crystal	case	functional	remark	ε(0/-1) above the valence band of orthorhombic-phase Hf₀.₅Zr₀.₅O₂ [eV]	ε(-1/-2) above the valence band of orthorhombic-phase Hf₀.₅Zr₀.₅O₂ [eV]
O-vacancy defect near the Hf₀.₅Zr₀.₅O₂(100) (orthorhombic)/SiO₂ (amorphous) interface	0.3 Å into the orthorhombic Hf0.5Zr0.5O2 from interface 2, at a site bonded to 1 Hf + 1 Si + 1 Zr	TASK	one site in one model; the same calculation in HSE06 missed its lab check	4.66	4.77